Computed values

[r2SCAN meta-GGA] SrPbGeSe4 (Ama2): crystallographic density Dx = 5.545 g/cm³, average nearest-neighbor distance ⟨dNN⟩ = 2.547 Å, lattice parameter a = 10.48 Å, unit-cell parameter b = 10.47 Å, unit-cell edge length c = 7.462 Å, average distance d_avg from Sr to the 8 nearest atoms = 3.278 Å
[DFT (PBEsol)] Sc2Pd3Sn2 (R3m): lowest optical-branch frequency at the BZ center (negative for an imaginary mode) = 68.84 cm⁻¹
[HSE06 hybrid DFT] Ba6PtS5 (C2/m), neutral v_Ba (site 2 of 2), 36-atom cell, from the pure elements (remark: doubtful: it includes the strain energy of another functional's geometry): formation energy E_f = 7.74 eV
[mBEEF] GeSi11 (R3), neutral H interstitial, 48-atom cell, Si-rich (remark: doubtful: it includes the strain energy of another functional's geometry): formation energy E_f = 1.79 eV
[optB86b-vdW] CuNb2Sb3 (P-4m2): computed electronic band gap = 0.00 eV
[HISS+SOC] NiS2, Pt substituting for Ni in a sheet, 1 in 8: EA = 3.71 eV
[MACE-MPA-0 (machine-learned potential)] Sc4As2PSe (P4/mmm): K0 = 89 GPa
[DFT (PBEsol)] NpSb2 (110) (Cmce), 4.3 Å film: DOS within ~0.4 eV of EF = 2.307 states/eV per atom, spin polarisation near the Fermi level = 94.02 %, largest on-site spin moment = 3.668 μB
[r2SCAN meta-GGA] ordered Hf0.875Ti0.125C (C2/m), Sc_Hf (site 4 of 4), 14.3% Sc: lattice parameter a = 11.29 Å, unit-cell parameter b = 6.517 Å, unit-cell edge length c = 5.637 Å, ⟨d⟩ from the doped site to its 6 NNs = 2.323 Å, relative change in volume per atom = -0.004 %
[DFT-LDA] PtPdSi (Pnma), neutral Pd_Pt, 24-atom cell: DOS within ~0.4 eV of EF = 0.193 states/eV per atom
[r2SCAN meta-GGA] Co4ZnAl5 (110) (P4/mmm), 4.0 Å film: surface formation energy = 2.10 J/m²
[DFT-LDA] Sr3InAlSi2 (Imm2) (remark: doubtful: it includes the strain energy of another functional's geometry): ΔHf = -0.50 eV per atom
[HSE06 hybrid DFT] Rb2CdCl2Br2 (I4/mmm): computed largest spacing between adjacent energy levels near the Fermi level = 4.082 eV, computed electronic gap between occupied and empty levels = 4.082 eV
[PET-OMat-S (machine-learned potential)] Al3PAsSb (P3m1), Ge_Sb, under +2.4% of biaxial strain in the (0001) plane (on the ordered crystal's own axes), 1 in 4: energy of substitution = 0.62 eV
[vdW-DF2] CsTiO6I (P312), (11-20) surface, 5.2 Å film: ionization potential = 7.11 eV
[DFT-LDA] Si (110) (P2_1/m), 9.7 Å film, hydrogen-capped (remark: doubtful: it includes the strain energy of another functional's geometry): surface energy γ relative to the bulk crystal and gas-phase H2 = 0.044 J/m²